| compound | space group | functional | remark | result |
|---|---|---|---|---|
| Ba2HfTiO6 (barium hafnium titanium oxide) | #225 | HSE06 hybrid DFT | - | calculated direct gap E_g^dir 3.99 eV |
| BaCaCdGa2GeO8 | #7 | r2SCAN meta-GGA | - | average volume per atom 15 Å³/atom |
| AlCrS3 (aluminum chromium sulfide) | #156 | r2SCAN+rVV10 | the magnetic order is undecided | maximum on-site magnetic moment 2.78 Bohr magnetons; magnetisation μ_0M 0.36 T; energy of the lowest non-ferromagnetic order relative to the ferromagnetic state 0.0 meV per magnetic atom |
| BaAc2GeSe2 | #194 | r2SCAN+rVV10 | - | theoretical density 6.58 g/cm³; crystal binding energy relative to isolated atoms 5.00 eV atom⁻¹ |